DFT results

Task: estimate the PBEsol result for vacancies created by randomly removing Ru atoms in RuAl (ruthenium monoaluminide) (#221) (defect-to-lattice-site ratio 2.8:100, corresponding to 6% of the ruthenium positions).
Answer: typical Ru–Ru nearest-neighbor distance 2.95 Å, typical shortest Ru–Al distance for each Ru atom 2.56 Å and typical Al–Al nearest-neighbor distance 2.95 Å

Task: estimate the PBEsol result for vacancies created by randomly removing Ru atoms in Al3Ru2 (#139) (defect-to-lattice-site ratio 12.0:100, corresponding to 30% of the ruthenium positions).
Answer: typical Ru–Ru nearest-neighbor distance 2.97 Å, typical shortest Ru–Al distance for each Ru atom 2.47 Å and typical Al–Al nearest-neighbor distance 2.70 Å

Task: estimate the PBEsol result for randomly distributed substitutional Ru on Ta sites in TaC (tantalum(IV) carbide) (#225) (defect-to-lattice-site ratio 2.9:100, corresponding to 6% of the tantalum positions).
Answer: typical Ru–Ru nearest-neighbor distance 4.80 Å, typical shortest Ru–Ta distance for each Ru atom 2.97 Å, typical shortest Ru–C distance for each Ru atom 2.16 Å, typical Ta–Ta nearest-neighbor distance 3.10 Å, typical shortest Ta–C distance for each Ta atom 2.20 Å and typical C–C nearest-neighbor distance 3.11 Å